DFT results

Q: What does HSE06 give for gold incorporated on the rhodium sublattice in rhombohedral Mg3YRhNi7 in R3m (1 in 4)?
A: The ΔE_sub is 0.1 eV.

Q: What does PBEsol give for a wurtzite-derived Mg2SbN3(100) slab (15.4 Å film)?
A: The IP is 4.9 eV.

Task: estimate the BEEF-vdW result for orthorhombic In2Ga3BAs6 in Pmm2.
Answer: calculated ε(lowest unoccupied) − ε(highest occupied) 0.034 eV

Q: What does r²SCAN+D3(BJ) give for palladium incorporated on the gallium sublattice in beta-gallium selenide in P63/mmc (1 in 16) (remark: doubtful: the moment doesn't fit the electron count, so bands are partly filled on this k-mesh)?
A: The total spin magnetic moment of the cell is 0.778 μ_B and the largest on-site spin moment is 0.290 μ_B.

Q: What does HISS give for a neutral Al-on-Mo antisite in Mo2Zn9Al3 in P-3m1 (42-atom cell)?
A: The density of electronic states g(E) within roughly 0.4 eV on either side of the Fermi level is 0.174 states/eV per atom.

Q: What does r2SCAN give for a monoclinic Tl5BiSe4(010) slab in C2/m (8.6 Å film)?
A: The IP is 4.8 eV.

Q: What does MS1 give for the neutral aluminum vacancy (site 1 of 5) in rhombohedral aluminum nitride in R3m (70-atom cell)?
A: The total spin magnetic moment of the cell is 2.998 μ_B and the largest on-site spin moment is 0.464 μ_B.

Q: What does PET-OMAD-S (machine-learned potential) give for selenium incorporated on the chlorine sublattice (site 1 of 3) in orthorhombic Ru2Cl5Br in Amm2 (1 in 20) (remark: doubtful: it includes the strain energy of another functional's geometry)?
A: The ΔE_sub is 0.7 eV.

Q: What does LDA give for iron incorporated on the chromium sublattice in tetragonal HfCrN in P4/nmm (1 in 8) (remark: doubtful: it includes the strain energy of another functional's geometry)?
A: The ΔE_sub is 1.1 eV.

Task: estimate the r²SCAN+SOC result for a neutral Sb-on-In antisite (site 3 of 6) in In6P2As3Sb in P3m1 (36-atom cell).
Answer: density of electronic states g(E) within roughly 0.4 eV on either side of the Fermi level 0.411 states/eV per atom

Task: estimate the r²SCAN+SOC result for the neutral silver vacancy in trigonal PtAgF6 in P-31c (48-atom cell).
Answer: density of electronic states g(E) within roughly 0.4 eV on either side of the Fermi level 0.652 states/eV per atom

Task: estimate the SCAN+rVV10 result for a monoclinic Hf2CuGe(010) slab in P21/m (3.7 Å film).
Answer: workfunction 3.7 eV

Task: estimate the HSE06 result for Ir2IBr5 in P1 (remark: doubtful: it includes the strain energy of another functional's geometry).
Answer: enthalpy of mixing ΔH_mix from the C2/m end members IrI3 and IrBr3 4.565 meV per atom

Q: What does HSE06 give for an orthorhombic In2Al3Sb5(100) slab in Imm2 (8.9 Å film)?
A: The calculated band gap E_g is 1.4 eV.

Task: estimate the HSE06 result for a neutral Zr interstitial in Sc2ZrAl5 in I4/mmm (32-atom cell).
Answer: density of electronic states g(E) within roughly 0.4 eV on either side of the Fermi level 0.446 states/eV per atom

Q: What does r2SCAN give for the (110) surface of Mn2Zn5 in C2/c (8.6 Å film) (remark: not the ground state)?
A: The surface energy per unit area is 1.3 J/m².

Q: What does HSE06 give for orthorhombic Ca2Ru2O7 in Imma?
A: The density of electronic states g(E) within roughly 0.4 eV on either side of the Fermi level is 0.010 states/eV per atom and the largest on-site spin moment is 1.857 μ_B.

Q: What does LDA give for a L12 titanium trialuminide(111) slab (11.4 Å film)?
A: The workfunction is 4.6 eV.

Task: estimate the PBEsol result for tetragonal Ti4CrPd3 in P4/mmm.
Answer: single-crystal elastic constant C33 211.6 GPa, single-crystal elastic constant C44 69.87 GPa, ν_H 0.376, polycrystalline longitudinal sound velocity 5.428 km/s, polycrystalline transverse sound velocity 2.420 km/s and Θ_D (elastic) 331.9 K

Q: What does PBEsol give for a (10-10)-cut slab of ScZr2Zn6 (about 13 Å thick ({11-20} on the underlying hexagonal axes), with Li for the outermost Zn)?
A: The nearest-neighbor distance averaged over all atoms is 2.619 Å, the thickness d from the bottommost to the topmost atom is 11.90 Å and the distance from a substituted site to the nearest host atom in the film is 2.922 Å.

Task: estimate the r2SCAN result for nickel incorporated on the palladium sublattice in trigonal Zr3PtPd2Al3 in P31m (1 in 6).
Answer: ΔE_sub 0.4 eV

Task: estimate the HSE06 result for monoclinic Ni4Au2CuAg2 in C2/m.
Answer: calculated band gap E_g 0.0 eV

Task: estimate the HSE06 result for iron incorporated on the titanium sublattice in NiAs-type titanium monoselenide (1 in 18) (remark: doubtful: it includes the strain energy of another functional's geometry).
Answer: ΔE_sub -1.5 eV

Q: What does optPBE-vdW give for a (100) film of BaAg2Ge2 (about 9 Å thick, with Au for the outermost Ag) (remark: doubtful)?
A: The density of electronic states g(E) within roughly 0.2 eV on either side of the Fermi level is 0.528 states/eV per atom.

Task: estimate the r²SCAN+rVV10 result for a neutral Ga vacancy (next to 3 N and 1 P) in Ga2Al3N2P3 in P1 (30-atom cell, from the pure elements).
Answer: E_f 4.5 eV

Q: What does HSE06 give for a trigonal SrMgZn2Ge2(11-20) slab in P-3m1 (8.6 Å film)?
A: The electron affinity is 3.1 eV.

Task: estimate the PBEsol result for tin incorporated on the aluminum sublattice (2-fold site) in hexagonal BaNi2Al9 in P6/mmm (1 in 18).
Answer: density of electronic states g(E) within roughly 0.4 eV on either side of the Fermi level 0.386 states/eV per atom

Task: estimate the r2SCAN result for zirconium incorporated on the yttrium sublattice in trigonal Mg3Y3RhCuZn in P3 (1 in 9).
Answer: unit-cell edge length a 7.566 Å, length of lattice vector c 3.854 Å, average nearest-neighbor distance at the 11-coordinate dopant site 3.101 Å and lattice volume change on a per-atom basis -1.425 %

Q: What does r2SCAN give for a monoclinic Ga8Al3(100) slab in C2/m (8.5 Å film) (remark: doubtful: the cells may differ in a second way, such as a distortion that only some of them made, so their differences needn't come from the stated change)?
A: The surface energy per unit area is 0.5 J/m².

Q: What does SCAN+rVV10 give for BeB2C2 in Pmmn?
A: The calculated widest gap in the density of states around E_F is 0.429 eV and the calculated ε(lowest unoccupied) − ε(highest occupied) is 0.429 eV.

Q: What does SOGGA give for trigonal palladium trifluoride in P321?
A: The density of electronic states g(E) within roughly 0.4 eV on either side of the Fermi level is 0.500 states/eV per atom.

Task: estimate the PBEsol result for a monoclinic NaMn3O6(010) slab in C2/m (4.2 Å film).
Answer: surface energy per unit area 1.4 J/m²